DFT results

behierite (TaBO4) was studied in HSE06, where its high-frequency dielectric constant equals 4.47, its lowest optical phonon frequency at Γ equals 169 cm⁻¹ and its maximum zone-center phonon frequency with LO-TO splitting equals 1195 cm⁻¹. Within HSE06, KBi(CO3)2 (space group C2/c, monoclinic) is found to have a high-frequency dielectric constant of 2.88, a lowest optical phonon frequency at Γ of 53 cm⁻¹ and a maximum zone-center phonon frequency with LO-TO splitting of 1632 cm⁻¹. Na3Ge2Cl7 (space group P1, triclinic) was studied in r²SCAN, where its high-frequency dielectric constant equals 3.06. TcSeS (space group F-43m, cubic) was studied in r²SCAN, where its high-frequency dielectric constant equals 17.23, its lowest optical phonon frequency at Γ equals 114 cm⁻¹, its maximum zone-center phonon frequency with LO-TO splitting equals 473 cm⁻¹ and its Pekar factor 1/ε∞ − 1/ε_0 equals 0.0014. PbCeV2O8 (space group I-4m2, tetragonal) was studied in r²SCAN, where its high-frequency dielectric constant equals 6.28, its lowest optical phonon frequency equals 65 cm⁻¹, its maximum zone-center phonon frequency with LO-TO splitting equals 918 cm⁻¹, its highest principal index of refraction equals 2.64 and its largest principal component of the Born dynamical charge on vanadium equals 7.40 e. GeCl2 (space group Pnma, orthorhombic) was studied in r²SCAN, where its high-frequency dielectric constant equals 3.89, its lowest optical phonon frequency at Γ equals 25 cm⁻¹ and its maximum zone-center phonon frequency with LO-TO splitting equals 335 cm⁻¹. Nd2UO6 (space group Immm, orthorhombic) was studied in r²SCAN, where its high-frequency dielectric constant equals 5.59, its lowest optical phonon frequency at Γ equals 95 cm⁻¹, its maximum zone-center phonon frequency with LO-TO splitting equals 641 cm⁻¹ and its average frequency ω_avg of the polar lattice vibrations equals 200 cm⁻¹. Within r²SCAN, VO2(ClO2) (space group Cmc2_1, orthorhombic) is found to have a high-frequency dielectric constant of 5.04. K3LiI4 (space group R3m, rhombohedral) was studied in r²SCAN, where its high-frequency dielectric constant equals 2.75. Within r²SCAN, Ge2TeI2 (space group R-3m, rhombohedral) is found to have a high-frequency dielectric constant of 14.05. Within r²SCAN, Sb2(AsO4)(PO4) (space group Pm, monoclinic) is found to have a high-frequency dielectric constant of 3.57, a lowest optical phonon frequency at Γ of 43 cm⁻¹ and a maximum zone-center phonon frequency with LO-TO splitting of 1110 cm⁻¹. CsRbHfF6 (space group F-43m, cubic) was studied in r²SCAN, where its high-frequency dielectric constant equals 2.02, its lowest optical phonon frequency at Γ equals -40 cm⁻¹ and its maximum zone-center phonon frequency with LO-TO splitting equals 589 cm⁻¹. SrPbTi2O6 (space group Pmc2_1, orthorhombic) was studied in r²SCAN, where its high-frequency dielectric constant equals 5.93, its lowest optical phonon frequency equals 32 cm⁻¹, its maximum zone-center phonon frequency with LO-TO splitting equals 827 cm⁻¹, its highest principal index of refraction equals 2.48 and its largest principal component of the Born dynamical charge on titanium equals 6.60 e. Within r²SCAN, Rb2NaBN2 (space group I4/mmm) is found to have a high-frequency dielectric constant of 3.14, a lowest optical phonon frequency at Γ of 38 cm⁻¹, a maximum zone-center phonon frequency with LO-TO splitting of 1698 cm⁻¹ and an average frequency ω_avg of the polar lattice vibrations of 50 cm⁻¹. PbO (space group Pnma, orthorhombic) was studied in r²SCAN, where its high-frequency dielectric constant equals 6.66. Within r²SCAN, Ba2InNbO6 (space group Fm-3m, cubic) is found to have a high-frequency dielectric constant of 4.53, a lowest optical phonon frequency at Γ of 65 cm⁻¹, a maximum zone-center phonon frequency with LO-TO splitting of 797 cm⁻¹ and an average frequency ω_avg of the polar lattice vibrations of 160 cm⁻¹. CaMgTi2O6 (space group R3, rhombohedral) was studied in r²SCAN, where its high-frequency dielectric constant equals 4.87, its lowest optical phonon frequency at Γ equals 190 cm⁻¹, its maximum zone-center phonon frequency with LO-TO splitting equals 825 cm⁻¹, its frequency of the softest polar mode equals 190 cm⁻¹ and its Δn(0) equals 0.80. MgZn2As2 (space group P-3m1) was studied in HSE06, where its high-frequency dielectric constant equals 12.26, its lowest optical phonon frequency at Γ equals 79 cm⁻¹ and its maximum zone-center phonon frequency with LO-TO splitting equals 272 cm⁻¹. Within r²SCAN, Sr2Ti3O8 (space group C2/m) is found to have a high-frequency dielectric constant of 4.35, a lowest optical phonon frequency at Γ of 47 cm⁻¹, a maximum zone-center phonon frequency with LO-TO splitting of 744 cm⁻¹ and an average frequency ω_avg of the polar lattice vibrations of 80 cm⁻¹. KNbWO6 (space group Ima2, orthorhombic) was studied in r²SCAN, where its high-frequency dielectric constant equals 4.28, its lowest optical phonon frequency equals -13 cm⁻¹, its maximum zone-center phonon frequency with LO-TO splitting equals 976 cm⁻¹, its highest principal index of refraction equals 2.14 and its largest principal component of the Born dynamical charge on niobium equals 11.18 e. Na2PbF6 (space group P-31m, trigonal) was studied in r²SCAN, where its high-frequency dielectric constant equals 2.14, its lowest optical phonon frequency at Γ equals 76 cm⁻¹ and its maximum zone-center phonon frequency with LO-TO splitting equals 533 cm⁻¹. NaAgSe (space group P4/nmm, tetragonal) was studied in r²SCAN, where its high-frequency dielectric constant equals 6.92, its lowest optical phonon frequency at Γ equals 51 cm⁻¹, its maximum zone-center phonon frequency with LO-TO splitting equals 204 cm⁻¹ and its average frequency ω_avg of the polar lattice vibrations equals 63 cm⁻¹. Within r²SCAN, NaBaLuF6 (space group I-4, tetragonal) is found to have a high-frequency dielectric constant of 2.04, a lowest optical phonon frequency at Γ of -49 cm⁻¹ and a maximum zone-center phonon frequency with LO-TO splitting of 499 cm⁻¹. AgRhS2 (space group Fd-3m) was studied in r²SCAN, where its high-frequency dielectric constant equals 22.03, its lowest optical phonon frequency at Γ equals 40 cm⁻¹ and its maximum zone-center phonon frequency with LO-TO splitting equals 320 cm⁻¹. Within r²SCAN, (H3O)LiSO4 (space group P1) is found to have a high-frequency dielectric constant of 2.18, a lowest optical phonon frequency at Γ of 76 cm⁻¹ and a maximum zone-center phonon frequency with LO-TO splitting of 2974 cm⁻¹. Within r²SCAN, NaCdPO4 (space group Pnma) is found to have a high-frequency dielectric constant of 2.78. CsCuF4 (space group I4/mcm, tetragonal) was studied in r²SCAN, where its high-frequency dielectric constant equals 2.42. Within r²SCAN, cubic antiperovskite Ca3AsN is found to have a high-frequency dielectric constant of 7.81, a lowest optical phonon frequency at Γ of 98 cm⁻¹, a maximum zone-center phonon frequency with LO-TO splitting of 476 cm⁻¹ and an average frequency ω_avg of the polar lattice vibrations of 110 cm⁻¹. Within r²SCAN, Ba3I5Cl (space group Amm2) is found to have a high-frequency dielectric constant of 4.00. KBi(SO4)2 (space group P-3, trigonal) was studied in r²SCAN, where its high-frequency dielectric constant equals 2.81, its lowest optical phonon frequency at Γ equals -72 cm⁻¹ and its maximum zone-center phonon frequency with LO-TO splitting equals 1279 cm⁻¹. AgSCN (space group C2/m, monoclinic) was studied in r²SCAN, where its high-frequency dielectric constant equals 3.88. Within r²SCAN, pyrochlore Sm2Hf2O7 is found to have a high-frequency dielectric constant of 4.27, a lowest optical phonon frequency at Γ of 39 cm⁻¹, a maximum zone-center phonon frequency with LO-TO splitting of 784 cm⁻¹ and an average frequency ω_avg of the polar lattice vibrations of 131 cm⁻¹.